First-principles data

An atomically thin sheet of ReWSeS₃ (uniaxial Δa/a_0 = -1%, with a the shortest lattice vector) was studied in DFT (r2SCAN), where its in-plane lateral strain equals 0.235 %.